At the HSE06 + SOC level, n-type conduction in zinc metaarsenite (ZnAs$_{2}$O$_{4}$) (P2$_{1}$/c) shows a Seebeck coefficient (1e+18 cm⁻³ doping, 900 K) of -728 μV/K, a Seebeck coefficient (1e+19 cm⁻³ doping, 900 K) of -530 μV/K, a Seebeck coefficient (1e+20 cm⁻³ doping, 900 K) of -333 μV/K and a Seebeck coefficient (1e+21 cm⁻³ doping, 900 K) of -151 μV/K.

At the r²SCAN level, HfTi$_{3}$N$_{4}$ (Cmmm) shows a max. phonon frequency of 630 cm-1, an average phonon frequency of 368 cm-1, a Debye temperature Θ$_{D}$ based on the mean phonon frequency ⟨ω⟩ of 706 K, a largest phonon band gap of 164 cm-1, a vibrational zero-point energy of 68.5 meV atom⁻¹ and an isochoric specific heat capacity (298 K) of 0.399 J/(g K).

According to r2SCAN+U, Ni3PdO6 (R3) (at 600 K) has a third-order anharmonic force in classically sampled thermal configurations as a percent of the harmonic force of 19, a percentage share of four-phonon interactions in the scattering of heat-conducting phonons of 5 and a percentage of κ$_{lat}$ carried by phonon coherences of 4.

According to r²SCAN, BiRuTe (P2$_{1}$/c) has a max. phonon frequency of 259 cm-1, an ω$_{LO}$,max at Γ of 259 cm-1, an average phonon frequency of 147 cm-1, a Debye temperature Θ$_{D}$ based on the mean phonon frequency ⟨ω⟩ of 282 K, a largest phonon band gap of 7 cm-1 and a vibrational zero-point energy of 27.3 meV atom⁻¹.

According to r²SCAN, ZnPdPt$_{2}$O$_{6}$ (Cmmm) (300 K) has a phonon frequency below which 50% of the heat is carried for a grain size of 100 nm of 118 cm-1 and a phonon frequency below which 90% of the heat is carried for a grain size of 100 nm of 367 cm-1.

According to r2SCAN+rVV10, YAgTeS (R-3m) has a square root of the per-axis mean-square displacement (MSD) of Ag at 0 K of 0.051 angstrom, a square root of the per-axis mean-square displacement (MSD) of Y at 0 K of 0.042 angstrom, a square root of the per-axis mean-square displacement (MSD) of Te at 0 K of 0.040 angstrom and a square root of the per-axis mean-square displacement (MSD) of S at 0 K of 0.051 angstrom.

According to HSE, Na3NpO4 (Fmmm) has an optical dielectric constant of 3.28, an optical index n of 1.81, a birefringence Δn of 0.116, a sub-bandgap reflectance of 0.083 and an electronic polarizability of 10.9 Å³ per formula unit.

According to r²SCAN, Co$_{2}$GaAl (Fm$\bar{3}$m) (remark: without LO-TO splitting) has a highest-frequency Γ mode without LO–TO splitting of 347 cm-1.